{"formula": "non-crystalline Al₀.₆₆Ta₀.₂₁Hf₀.₁₃O₁.₇₇", "xc": "r²SCAN+rVV10", "remark": "a learned potential made the glass; this method failed its lab check; its conductivities tend to be low", "Allen–Feldman thermal conductivity κ_AF at T = 600 K [W/mK]": 1.21}
{"formula": "non-crystalline Si₀.₆₅Na₀.₃₅O₁.₄₈", "xc": "r²SCAN+rVV10", "remark": "a learned potential made the glass", "density [g/cc]": 2.34}
{"formula": "non-crystalline Sc₀.₄₉Zr₀.₃Hf₀.₂₁O₁.₇₅", "xc": "r²SCAN+rVV10", "remark": "a learned potential made the glass; this method failed its lab check; its conductivities tend to be low", "k_AF (T = 300 K) [W/mK]": 1.02, "heat diffusivity at 300 K [mm²/s]": 0.401}
{"formula": "amorphous In41Si24Sn23Mg12 oxide", "xc": "r²SCAN with HSE06's shift", "remark": "a learned potential made the glass", "optical constant n at 633 nm": 1.905}
{"formula": "amorphous Ge34Ti34Ta32 oxide", "xc": "r²SCAN+rVV10", "remark": "a learned potential made the glass", "density [g/cc]": 5.063, "Young's modulus of elasticity [GPa]": 77.267, "average cation coordination number": 4.979, "avg. bond length [Å]": 1.877, "energy of formation [eV/atom]": -2.667}
{"formula": "non-crystalline In₀.₃₂Sn₀.₂₈Zn₀.₂Zr₀.₂O₁.₆₄", "xc": "r²SCAN+rVV10", "remark": "a learned potential made the glass; this method failed its lab check; its conductivities tend to be low", "Allen–Feldman thermal conductivity κ_AF at T = 600 K [W/mK]": 0.979}
{"formula": "non-crystalline Al₀.₄₃Si₀.₂₉Ta₀.₂₈O₁.₉₃", "xc": "r²SCAN", "remark": "a learned potential made the glass", "ΔE_f [eV/atom]": -2.993}
{"formula": "amorphous Sb29Te63Se8", "xc": "r²SCAN with HSE06's shift", "remark": "a learned potential made the glass; this method failed a lab check: Tauc gap, between like materials", "computed optical gap E_opt from Tauc extrapolation [eV]": 0.567}